Computed values

GGA-PBE gives rhombohedral cesium lithium osmium oxide (Cs2LiOs2O6) in R-3, rhombohedral an average volume per atom of 26.9 Å³ per atom. MACE-MPA-0 (machine-learned potential) gives Pb3Ge3Si4 in Imm2 (remark: doubtful: it relaxed to a cell whose proportions differ from the given one's by over 8%) an average volume per atom of 27.0 Å³ per atom.